Simulation summary

Formula; Space group; Functional; Calculated smallest direct band-gap energy Eg,dir [eV]; Calculated electronic band gap Eg with SOC included [eV]
Sr3ZrO5; P4/mbm; HSE06; 5.11; 5.08